Calculated properties

Formula & Symmetry & System & Theory & Average nearest-neighbour interatomic distance [angstrom] & Average of the 12 shortest interatomic distances from the Si site [angstrom] \\
\hline
ZrNbSiC & P$\bar{6}$m2 & in the unit cell of ZrNbAlC & r²SCAN & 2.420 & 3.053 \\